Compound	System	Theory	Remark	Result
amorphous SiO2 with an OH coverage of 4.1 nm⁻²	etch step (*O)2Si(OH)2 + HF(g) + HF(g) → (*O)2SiF(OH) + HF(g) + H2O(g) (HF replacing OH, with a second HF as the proton's relay), at a site where one Si atom starts bonded to O at 1.60, O at 1.63, O at 1.64, O at 1.64 Å, 1.45 nm² cell	ωB97M-V//r²SCAN+rVV10 with a CCSD(T) cluster correction	r2SCAN+rVV10 missed its lab check on barriers; a higher saddle may lie on the way; one patch of a glass that a learned potential made; one site of one small amorphous model; the surface is metastable, as it has a lower form	intrinsic barrier from the adsorbed state 0.89 eV; ETS − E_separated reactants -0.20 eV; energy barrier of the back reaction from the adsorbed products 0.83 eV; overall activation barrier including product desorption (maximum energy increase from any state to a subsequent one) 0.89 eV
β-Si3N4(0001) with OH and NH coverages of 6.0 and 6.0 nm⁻²	etch step (*N)2(*NH)Si(OH) + H2O(g) + H2O(g) → (*N)(*NH)Si(OH)2 + *NH + H2O(g) (H2O breaking the Si-N back bond (to *N), with a second H2O as the proton's relay), 1.50 nm² cell	HSE06-D3(BJ)//r²SCAN+rVV10 with a CCSD(T) cluster correction	r2SCAN+rVV10 missed its lab check on barriers; the surface is metastable, as it has a lower form	ΔE‡ relative to the adsorbed reactants 2.33 eV; energy of the transition state with respect to the infinitely separated reactants 1.26 eV; Ea,rev (from an intermediate) 1.20 eV
silicon (100) surface in the 2×1 reconstruction with one fluorine atom at each end of every dimer	etch step (*Si)2SiF2 + Cl2(g) → (*Si)SiClF2 + *SiCl (Cl2 breaking the Si-Si back bond; once the site has reacted with 1 F2), 1.18 nm² cell	rev-vdW-DF2//r²SCAN+rVV10	r2SCAN+rVV10 missed its lab check on barriers; a lower path may exist; for an etchant aimed at that atom, though a free one may go elsewhere	ΔE‡ relative to the adsorbed reactants 0.46 eV; energy of the transition state with respect to the infinitely separated reactants 0.26 eV; overall activation energy (maximum energy increase from any state to any subsequent state) 0.46 eV
bare α-Al2O3(0001)	reaction SiH2(NHtBu)2 → SiH2(NHtBu)* + NHtBu* (dissociative adsorption), 1.37 nm² cell	RPBE//r²SCAN+rVV10	r2SCAN+rVV10 missed its lab check on barriers	barrier height ΔE‡ referenced to the adsorbed reactant state 0.57 eV; barrier height measured from the separated reactants -0.47 eV
Ge(110) with one H bonded to every outermost Ge atom	etch step Br2(g) → Br (held as an anion, near the surface but with no covalent bond to it) + Br (on the site's own Ge and its neighbour Ge), with the surface's Ge-Ge (the named bond) parted (the first reaction of Br2 near the Ge-Ge chain bond of (*Ge)(*GeH)2GeBr), 1.36 nm² cell	HSE06-D3(BJ)//r²SCAN+rVV10 with a ωB97M-V cluster correction	r2SCAN+rVV10 missed its lab check on barriers; a lower path may exist; another bond may react more easily	intrinsic barrier from the adsorbed state 1.33 eV; ETS − E_separated reactants 1.03 eV; backward reaction barrier 0.44 eV; overall energy barrier (largest energy rise from any state to any later state) 1.33 eV
hydroxylated m-HfO2(-111) with 2.3 terminal and 2.3 bridging OH groups per nm²	reaction O-H* + VO(OiPr)3 → O-VO(OiPr)2* + iPrOH (first ligand exchange), 1.31 nm² cell	RPBE//r²SCAN+rVV10	r2SCAN+rVV10 missed its lab check on barriers	forward reaction barrier from the adsorbed state 0.35 eV; ETS − E(separated reactants) 1.01 eV
SiOₓ glass (x = 1.75, simulated as Si40O70)	reaction Si-Si + H2 → Si-H + H-Si of one molecule with one Si-Si bond, at the bond with the lowest transition state found	r²SCAN on r²SCAN+rVV10 geometries	barely checked against measurements; the glass is a bond-switching model; probably about 0.2 eV too low, to judge by coupled cluster on molecules	ETS − E(lowest state of the molecule beside the bond) 2.36 eV
clean Si(001)-2×1, strained by +1.5% in its plane	reaction Bi (second layer) + Si (top layer) → Bi (top layer) + Si (second layer) (direct exchange between the top two layers; the two bonded atoms swap places directly, with no adatom or vacancy to help), 2.44 nm² cell	HSE06-D3(BJ)//r²SCAN+rVV10	not checked against measurements; a bare dimer is flat rather than buckled in some state; its electronic state is in doubt; on this stretched face a flat dimer may be lower	Ea (relative to an intermediate) 0.92 eV; backward reaction barrier 2.03 eV
otherwise clean GaAs(110) surface	reaction AsH3(g) + CH3* → AsH2* + CH4(g) (exchange with a surface group; the molecule's H atom bonds to the surface group's C atom, and the rest of the molecule stays on the surface) at a surface Ga atom, a neighbouring As bears H, 1.35 nm² cell	RPBE//r²SCAN+rVV10	not checked against measurements	forward reaction barrier from the adsorbed state 1.10 eV; ETS − E(separated reactants) 1.08 eV; reverse barrier height with respect to the products in their adsorbed state 1.75 eV